| formula | space group | case | functional | remark | result | experiment |
|---|---|---|---|---|---|---|
| Au2InSb | Pm, No. 6 | neutral Au vacancy (next to 2 Au, 4 In and 2 Sb), 32-atom cell | HISS | - | density of states within about 0.4 eV of the Fermi level 0.331 states/eV per atom | - |
| AuRh4La2As3 | P-4m2, No. 115 | neutral Rh self-interstitial, 30-atom cell | r2SCAN+SOC | doubtful: the average over energy may be far from the value at the Fermi level itself, and can even change the other way | density of states within about 0.4 eV of the Fermi level 0.530 states/eV per atom | - |
| barium metatitanate | C2221, No. 20 | Fe substituting for Ti (site 1 of 2), 1 in 6 | PBEsol | - | lattice constant a 5.657 Å; lattice constant b 9.785 Å; lattice constant c 13.77 Å; mean distance from the doped site to its 6 nearest neighbours 1.911 Å; change in volume per atom -2.447 % | - |
| Ga2SrBaF10 | C2, No. 5 | - | SevenNet-l3i5 (machine-learned potential) | - | volume 17 Å³/atom | - |
| Ga3Bi | P4mm | Ge substituting for Ga (next to 4 Bi and 4 Ga), 1 in 24 | HSE06 | - | density of states within about 0.4 eV of the Fermi level 0.400 states/eV per atom | - |
| (010) FeTaGe surface | Pnma, No. 62 | 7.6 Å film | r²SCAN | doubtful | work function 4.6 eV | - |
| Sn2NbS6 | - | nanosheet | PBEsol | - | density of states within about 0.4 eV of the Fermi level 0.234 states/eV per atom | - |
| triclinic CuWO4 | P-1 | (100) surface, 9.3 Å film | r²SCAN | not the ground state | mean distance to the nearest neighbour 1.792 Å; distance between the film's outermost nuclei 9.537 Å; shortest distance between two atoms 1.719 Å | - |
| 3C-carborundum | - | - | r2SCAN+D3(BJ)-ATM | - | computed widest gap near the Fermi level 1.714 eV; computed gap between filled and empty levels 1.714 eV | band gap = 2.39 eV (3C) |
| (110) vanadium(IV) oxide surface | Cmcm, No. 63 | 4.7 Å film | PBEsol | - | computed band gap 0.0 eV | bulk VO2 (P21/c): band gap = 0.6 eV |
| (010) AlBa2SiP surface | P21/m, No. 11 | 17.3 Å film | optPBE-vdW | doubtful: it includes the strain energy of another functional's geometry | surface energy 0.8 J/m2 | - |
| Co8FeHf3 | R3m, No. 160 | neutral Hf vacancy (next to 12 Co, 1 Fe and 3 Hf), 36-atom cell | PBEsol | - | mean outward shift of the defect site's first shell of neighbours -0.056 Å; largest shift of a host atom 0.373 Å | - |